First-principles data

Formula & Space group & Case & Theory & Remark & Result \\
\hline
4H-carborundum & - & Na at the C position, 4H, Na on the C(h) site, off-center (interstitial–vacancy-like), q = +2, 1 unpaired electron, 1×10²⁰ cm⁻³, no free-carrier scattering & HSE06 (partly with r2SCAN force constants) + T-matrix and Boltzmann transport & the same calculation in r2SCAN missed its lab check on dopants that give free carriers; the defect's scattering is probably a little low; leaves out scattering by the defect's spin or reorientation; may not be converged in the phonon mesh; from a small supercell, whose images affect the defect strongly; rough, as a distortion around the defect is nearly unstable & κ$_L$ (⊥ c, 300 K) 142 W/m-K; c-axis lattice thermal conductivity κ$_L$ at 300 K 136 W/m-K \\
bixbyite indium sesquioxide & Ia$\bar{3}$ & interstitial Na, defects of charge +1 at 1 × 10²⁰ cm⁻³, no scattering by free electrons or holes & r2SCAN + T-matrix and Boltzmann transport & this method missed its lab check on dopants that give free carriers; the defect's scattering is probably a little low & lattice thermal conductivity at 300 K with a boundary scattering length of 20 nm 3.51 W/m-K; lattice thermal conductivity at 300 K with a boundary scattering length of 100 nm 5.81 W/m-K; lattice thermal conductivity at 300 K with a boundary scattering length of 1000 nm 9.81 W/m-K \\